Simulation summary

Calculations on tetragonal AlC2P [I-42d, tetragonal] (temperature: 300, grain: 20, mass of: Al, mass: 10.8) with Boltzmann equation in r2SCAN, with Al's mass set to 10.8 yield an orientationally averaged lattice thermal conductivity κ_lat with boundary scattering in 20 nm grains and the mass of one element changed (r²SCAN-BTE, T = 300 K) of 27.35 W/m-K.
Calculations on the (221) surface of cubic Li3Cd intermetallic [Pm-3m, cubic] with DFT (r2SCAN) yield a surface energy γ of 0.6 J m⁻².